{"compound": "1T-SnSe2", "system": "two-dimensional (2D) nanosheet, 5 layers", "method": "PBE+D3(BJ)", "avg. NN distance r_NN [Å]": 2.726, "separation of the outermost nuclei along the surface normal [Å]": 27.30, "average spacing between adjacent layers [Å]": 6.029}
{"compound": "ordered Cd0.5Zn0.5Te", "space_group": "P3m1, No. 156", "system": "(11-20)-oriented surface, 4.4 Å film", "method": "r2SCAN", "avg. NN distance r_NN [Å]": 2.622, "slab thickness between the outermost nuclei [Å]": 2.914, "minimum nearest-neighbour distance [Å]": 2.571}
{"compound": "WGeSi", "space_group": "I4mm, No. 107", "system": "(100)-oriented surface, 4.9 Å film", "method": "PBE", "avg. NN distance r_NN [Å]": 2.524, "slab thickness between the outermost nuclei [Å]": 3.634, "minimum nearest-neighbour distance [Å]": 2.417}
{"compound": "ordered Sn0.5Ge0.5O2", "space_group": "I41/a, No. 88", "system": "(001)-oriented surface, 8.0 Å film", "method": "r2SCAN", "avg. NN distance r_NN [Å]": 1.832, "slab thickness between the outermost nuclei [Å]": 7.266, "minimum nearest-neighbour distance [Å]": 1.786}
{"compound": "C54 TiSi2", "system": "(001)-oriented surface, 6.3 Å film", "method": "LDA", "avg. NN distance r_NN [Å]": 2.509, "slab thickness between the outermost nuclei [Å]": 4.271, "minimum nearest-neighbour distance [Å]": 2.492}
{"compound": "TiTaSi4", "space_group": "P21/m", "system": "(010) surface, 5.3 Å film", "method": "LDA", "avg. NN distance r_NN [Å]": 2.462, "slab thickness between the outermost nuclei [Å]": 3.797, "minimum nearest-neighbour distance [Å]": 2.355}
{"compound": "CrB-type SrSi", "space_group": "Cmcm", "system": "(001) surface, 12.1 Å film", "method": "PBE", "avg. NN distance r_NN [Å]": 2.831, "slab thickness between the outermost nuclei [Å]": 10.71, "minimum nearest-neighbour distance [Å]": 2.391}
{"compound": "PdAl2", "space_group": "Fm-3m", "system": "(111) surface, 10.3 Å film", "method": "PBE", "avg. NN distance r_NN [Å]": 2.530, "slab thickness between the outermost nuclei [Å]": 7.996, "minimum nearest-neighbour distance [Å]": 2.500}
{"compound": "KBiS2 (potassium bismuth sulfide)", "space_group": "P4/mmm, No. 123", "system": "(110)-oriented surface, 14.8 Å film", "method": "PBEsol", "avg. NN distance r_NN [Å]": 2.799, "slab thickness between the outermost nuclei [Å]": 12.93, "minimum nearest-neighbour distance [Å]": 2.668}
{"compound": "BiSbO2Br2", "system": "sheet", "method": "r2SCAN", "avg. NN distance r_NN [Å]": 2.529, "separation of the outermost nuclei along the surface normal [Å]": 5.756, "unit-cell edge length a [Å]": 5.438, "lattice parameter b [Å]": 5.457, "mean Bi–neighbor distance (4 nearest neighbors) [Å]": 2.391, "mean Sb–neighbor distance (4 nearest neighbors) [Å]": 2.191}
{"compound": "LaPd2Sb2 (lanthanum palladium antimonide)", "space_group": "P4/nmm, No. 129", "system": "(100)-oriented surface, 4.7 Å film", "method": "PBE", "avg. NN distance r_NN [Å]": 2.751, "slab thickness between the outermost nuclei [Å]": 3.124, "minimum nearest-neighbour distance [Å]": 2.701}
{"compound": "SnGe2Sb6Se6Te6", "system": "two-dimensional (2D) nanosheet", "method": "PBE", "avg. NN distance r_NN [Å]": 2.884, "separation of the outermost nuclei along the surface normal [Å]": 11.09, "unit-cell edge length a [Å]": 7.225, "mean Ge–neighbor distance (3 nearest neighbors) [Å]": 2.646, "mean Sn–neighbor distance (3 nearest neighbors) [Å]": 2.856}